Within HSE06, Ba on Hf's site next to Ta on Hf's site in monoclinic HfO2 (P21/c) (net spin 0 μB at charge +1 and 1 μB at charge 0) (remark: one charge is never the lowest (negative U)) is found to have a transition level above valence band (+1/0) of 1.46 eV and a transition level below conduction band (+1/0) of 4.26 eV.

Within r2SCAN+rVV10, the band of the twist of CH2 bonded to C and N (mixed with the wag of CH2 bonded to C and N; one mode per cell) at the reacting site after the step (O)2Hf(NEtMe)2* + H2O → (O)2Hf(NEtMe)(OH)* + HNEtMe (earlier: Hf(NEtMe)4 binds at O-H and loses NEtMe as HNEtMe, then the grafted group loses NEtMe as HNEtMe to another O-H) on amorphous SiO2 surface model (OH coverage = 4.1 nm⁻²) (1.5 nm² cell) (remark: such values missed their lab check in r2SCAN+rVV10; one small patch, and a learned potential made the glass; the product may have lower forms) is found to have a harmonic wavenumber of 1338 cm-1.